DFT results

r2SCAN on HSE06 geometries run on monoclinic HfO2 (P21/c), H_i-S_O associate, charge 0, spin 1/2, on the O site with 3 Hf at a mean 2.08 Å, about C1 symmetry, nucleus: Hf with 6 O at 2.05 to 2.26 Å, 1 H at 2.36 Å and 1 S at 2.57 Å, 2.36 Å from the atom with the most spin (remark: this charge is never the stable one; the isotropic part lacks core polarization) finished: A_iso(¹⁷⁷Hf) = -8.75 MHz, ¹⁷⁷Hf anisotropic hyperfine parameter b (A∥ = a + 2b) = -0.68 MHz